{"compound": "Pd3Au", "space_group": "I4/mmm, no. 139", "system": "neutral gold-on-palladium antisite defect (site 1 of 2), 32-atom supercell, Au-rich conditions", "method": "r²SCAN", "ΔEf [eV]": -0.22}
{"compound": "TiSn2PtSe8", "space_group": "P2/m", "system": "neutral Se-on-Sn antisite (site 2 of 2), 24-atom cell, from the pure elements", "method": "SOGGA11", "remark": "doubtful: it includes the strain energy of another functional's geometry", "ΔEf [eV]": 1.90}